r2SCAN gives the ZnO (001) surface (Pbca) (8.4 Å film) an electron affinity χ of 4.53 eV. Measurements on ZnO (phase not stated) find an electron affinity of 4.1 eV (from conduction band level relative to vacuum).
r2SCAN+D3(BJ)-ATM predicts that the (010) surface of ZrO2 (C2/m) (7.4 Å film) has an electron affinity χ of 2.38 eV. Experimentally, ZrO2 (phase not stated) has an electron affinity of 2.07 eV.
HISS gives the Ca2NCl (11-20) surface (P63/mmc) (7.2 Å film) an electron affinity χ of 1.43 eV.
HISS gives a freestanding sheet of AuAsTe (Pca21) (1 layer) an electron affinity χ of 3.99 eV.